Computed values

Task: estimate the TPSS result for TiPd$_3$Si$_3$Ge (space group Pm) (remark: doubtful: it includes the strain energy of another functional's geometry).
Answer: formation energy from the elements -0.46 eV atom⁻¹

Task: estimate the PBE+D3 result for Sb$_3$Al$_3$PAs$_5$ (space group P3m1) (remark: doubtful: it includes the strain energy of another functional's geometry).
Answer: formation energy from the elements -0.07 eV atom⁻¹